hexagonal elemental ruthenium (space group No. 194), substitutional Re solute on the Ru site at a coherent (10-11) twin boundary | r2SCAN meta-GGA (remark: not checked against measurements; the reference site may not be converged) | E_seg at the tighter in-plane site of the fault, negative for binding: 0.055 eV | segregation energy at the lowest-energy site near the fault (negative = bound): -0.050 eV
hexagonal carborundum (space group No. 186), one Si atom replacing C at a (6,2) stacking fault (double Shockley type) on the (0001) plane, 4H, Zhdanov sequence towards the Si face, q = 0 | r2SCAN (VASP) (remark: not checked against measurements) | segregation energy at the site closest to the fault plane (relative to the bulk cubic site, negative if bound): 0.029 eV | energy of segregation from the cubic site of the bulk crystal to the preferred site close to the fault (negative when bound): 0.021 eV